{"formula": "monoclinic SrFeTeO6", "sg": "C2", "xc": "HSE06 hybrid DFT", "theoretical direct band gap [eV]": 2.21, "theoretical E_gap with SO coupling [eV]": 2.05}